DFT results

When the (100) surface of K5H3F2 (C2/m) (11.1-Å-thick slab) is calculated with r2SCAN, the surface energy is 0.4 J/m2.
When the (11-20) surface of CsPbTlBr6 (P312) (3.8-Å-thick slab) is calculated with r²SCAN+rVV10 (remark: doubtful: it includes the strain energy of another functional's geometry), the surface energy is 0.2 J/m2.
When the (001) surface of Tl2HgBr4 (C2/m) (22.2-Å-thick slab) is calculated with PET-MAD-S 1.6 (machine-learned potential), the surface energy is 0.1 J/m2.
When the (010) surface of Ag4SiSe4 (Cm) (4.4-Å-thick slab) is calculated with vdW-DF-cx (remark: doubtful: it includes the strain energy of another functional's geometry), the surface energy is 0.6 J/m2.